Computed values

Within HSE06 on r²SCAN geometries, an O atom (bonded to 4 In; 3.29 Å from the defect) at an O vacancy holding one H (charge -1; as H on metal; the missing O was bonded to 3 In and 1 Ga; nearest metals In at 1.8 Å, In at 2.4 Å, Ga at 2.6 Å, In at 3.5 Å and In at 3.6 Å) in amorphous In-Ga-Zn-O (In:Ga:Zn = 2:1:1) (remark: such values missed their lab check; a learned potential made the glass; it may ionize in a larger cell; metals trap two of the electrons, and in HSE06 such forms are almost never as stable as charge +1; includes a lasting rearrangement of the glass) is found to have an oxygen-17 quadrupolar coupling C_Q of 1.66 MHz.
An O atom (bonded to 1 In and 2 Zn; 3.59 Å from the defect) at an O vacancy holding one H (charge +1; as H on metal; the missing O was bonded to 1 In, 1 Ga and 2 Zn; nearest metals Zn at 1.8 Å, In at 2.2 Å, Zn at 2.3 Å, Zn at 3.0 Å and Ga at 3.1 Å) in amorphous InGaZnO4 generated with a cooling rate of 3 K/ps was studied in HSE06 on r²SCAN geometries (remark: such values missed their lab check; a learned potential made the glass), where its oxygen-17 quadrupolar coupling C_Q equals 3.51 MHz.
An O atom (bonded to 1 In, 1 Ga and 2 Zn; to 1 Ga and 2 Zn without the defect; 3.78 Å from the defect) at an O vacancy holding one H (charge -1; as H on metal; the missing O was bonded to 1 In, 2 Ga and 1 Zn; nearest metals Zn at 1.8 Å, In at 2.2 Å, Ga at 2.4 Å, Ga at 3.1 Å and Zn at 3.4 Å) in amorphous In-Ga-Zn-O (In:Ga:Zn = 1:2:1) was studied in LAK on r²SCAN geometries (remark: such values missed their lab check; a learned potential made the glass; it may ionize in a larger cell; metals trap two of the electrons, and in HSE06 such forms are almost never as stable as charge +1), where its oxygen-17 quadrupolar coupling C_Q equals 3.50 MHz.
Within r²SCAN with semicore states, an O atom (bonded to 1 Ga and 2 Zn at 1.83 to 2.00 Å) in amorphous gallium-zinc oxide (1:2 Ga:Zn) (defect-free, quenched sample 2) (remark: such values missed their lab check; a learned potential made the glass) is found to have an oxygen-17 quadrupolar coupling C_Q of 5.16 MHz.